| Formula | Space group | Case | Method | Remark | Result |
|---|---|---|---|---|---|
| ScCoSi | Pnma, no. 62 | (101) surface | RPBE | - | O adsorption energy (RPBE) -1.84 eV; NH adsorption energy using the revised PBE functional of Hammer, Hansen and Nørskov -0.83 eV; E_ads(O) − E_ads(NH) (RPBE) -1.02 eV |
| CoNiPt₄ | P3m1, no. 156 | (0001) surface, slab: large | RPBE | - | O adsorption energy (RPBE) 1.77 eV; OH adsorption energy using the revised PBE functional of Hammer, Hansen and Nørskov 1.25 eV; E_ads(O) − E_ads(OH) (RPBE) 0.52 eV |
| Ni₅SnSi | P4/mmm, no. 123 | (001) surface | RPBE | - | O adsorption energy (RPBE) -0.19 eV; CO adsorption energy using the revised PBE functional of Hammer, Hansen and Nørskov -1.84 eV; E_ads(O) − E_ads(CO) (RPBE) 1.66 eV |
| ScPd5Si | P4/mmm | (112) surface | RPBE | - | O adsorption energy (RPBE) 0.10 eV; CO adsorption energy using the revised PBE functional of Hammer, Hansen and Nørskov -1.50 eV; E_ads(O) − E_ads(CO) (RPBE) 1.60 eV |
| Fe4Pt3Au | I4/mmm | (101) surface, slab: large | RPBE | - | O adsorption energy (RPBE) 0.13 eV |
| α-Pt₂Si | - | slab: large | RPBE | +0.19 eV on another face | O adsorption energy (RPBE) 0.77 eV |
| Li₂Pt₄GeSi | P4/mmm, no. 123 | (001) surface | RPBE | - | O adsorption energy (RPBE) 0.44 eV; CO adsorption energy using the revised PBE functional of Hammer, Hansen and Nørskov -0.26 eV; E_ads(O) − E_ads(CO) (RPBE) 0.70 eV |
| Fe2Ga | P6222 | (0001) surface, slab: large | RPBE | - | O adsorption energy (RPBE) -0.05 eV |
| Pd₂Cu₃Hg₂ | Cmmm, no. 65 | (010) surface | RPBE | relaxed again to a volume 8% larger than its try's | O adsorption energy (RPBE) 2.51 eV; OOH adsorption energy using the revised PBE functional of Hammer, Hansen and Nørskov 4.13 eV; E_ads(O) − E_ads(OOH) (RPBE) -1.62 eV |
| Pd₃Bi | Pmma, no. 51 | (100) surface | RPBE | - | O adsorption energy (RPBE) 1.80 eV; OH adsorption energy using the revised PBE functional of Hammer, Hansen and Nørskov 0.80 eV; E_ads(O) − E_ads(OH) (RPBE) 1.00 eV |
| Ir₂Cu₃ | P3̄m1, no. 164 | (0001) surface, slab: large | RPBE | - | O adsorption energy (RPBE) 0.71 eV; CO adsorption energy using the revised PBE functional of Hammer, Hansen and Nørskov -0.60 eV; E_ads(O) − E_ads(CO) (RPBE) 1.31 eV |
| FePd | P4/nmm, no. 129 | (001) surface, slab: large | RPBE | - | O adsorption energy (RPBE) 1.74 eV |
| Ni₅SiBi | Cmcm, no. 63 | (010) surface | RPBE | - | O adsorption energy (RPBE) 2.30 eV; OH adsorption energy using the revised PBE functional of Hammer, Hansen and Nørskov 1.11 eV; E_ads(O) − E_ads(OH) (RPBE) 1.20 eV |
| Mn₂Rh₃AgIn₂ | Pmmn, no. 59 | (001) surface, slab: large | RPBE | - | O adsorption energy (RPBE) 0.76 eV; CO adsorption energy using the revised PBE functional of Hammer, Hansen and Nørskov -0.75 eV; E_ads(O) − E_ads(CO) (RPBE) 1.51 eV |
| Mn₂FeV₃O₈ | R3m, no. 160 | (0001) surface | RPBE | - | O adsorption energy (RPBE) 0.46 eV; CO adsorption energy using the revised PBE functional of Hammer, Hansen and Nørskov -2.02 eV; E_ads(O) − E_ads(CO) (RPBE) 2.48 eV |
| MgNiInRhO6 | R3 | (0001) surface, slab: large | RPBE | - | O adsorption energy (RPBE) 3.11 eV; OOH adsorption energy using the revised PBE functional of Hammer, Hansen and Nørskov 3.63 eV; E_ads(O) − E_ads(OOH) (RPBE) -0.52 eV |
| Ce₂Ni₄Al₃ | Cmce, no. 64 | (021) surface | RPBE | - | O adsorption energy (RPBE) -2.08 eV; C adsorption energy (RPBE) 1.92 eV; difference in energy of adsorption (C minus O) at the GGA-RPBE level 4.01 eV |
| ullmannite-type PdSbS | - | (110) surface | RPBE | - | O adsorption energy (RPBE) 1.28 eV; CO adsorption energy using the revised PBE functional of Hammer, Hansen and Nørskov -0.70 eV; E_ads(O) − E_ads(CO) (RPBE) 1.98 eV |
| La2BC | C2/m | (100) surface | RPBE | - | O adsorption energy (RPBE) -2.44 eV |
| NiPt₄Cu | P3m1, no. 156 | (0001) surface, slab: large | RPBE | - | O adsorption energy (RPBE) 1.73 eV; OH adsorption energy using the revised PBE functional of Hammer, Hansen and Nørskov 1.07 eV; E_ads(O) − E_ads(OH) (RPBE) 0.66 eV |
| Y₂PdAu₃ | P4mm, no. 99 | (110) surface | RPBE | relaxed again to a volume 12% larger than its try's | O adsorption energy (RPBE) 0.03 eV; CO adsorption energy using the revised PBE functional of Hammer, Hansen and Nørskov -0.72 eV; E_ads(O) − E_ads(CO) (RPBE) 0.76 eV |
| epsilon-Cu3Sb | Pmmn | (001) surface | RPBE | - | O adsorption energy (RPBE) 1.25 eV |
| Mn₂FeAu₂ | I4/mmm, no. 139 | (001) surface | RPBE | relaxed again to a c axis 13% longer than its try's | O adsorption energy (RPBE) 2.10 eV |
| Hf₆Cd₄Tl₂N₃ | C2/m, no. 12 | (001) surface, slab: large | RPBE | relaxed again to a volume 11% larger than its try's | O adsorption energy (RPBE) 1.30 eV |